With r2SCAN+D4, we obtain for wurtzite CSi (initially wurtzite) (remark: doubtful: it includes the strain energy of another functional's geometry) an energy relative to the R3m phase of 3.36 meV atom⁻¹.